Computed values

ordered YSn0.5Ge0.5 (C2/m), m/n superlattice, m = 4, n = 4 / DFT (r2SCAN) / average distance from Ge to its 9 nearest neighbors: 3.015 Å / average distance from Sn to its 9 nearest neighbors: 3.128 Å